DFT results

- beta-MoB [Cmcm], -0.8% biaxial strain in the (001) plane: r2SCAN electronic density of states near the Fermi level (within about 0.2 eV) 0.410 states/eV per atom, ⟨v_F⟩ 6.250 10⁵ m/s, energy difference ΔE with respect to the unstrained lattice 2.604 meV per atom, ⟨σ_∥⟩ (tension positive) -5.119 GPa
- SnZn₂Zr₂ [Cmmm]: HSE06 incompressibility 110 GPa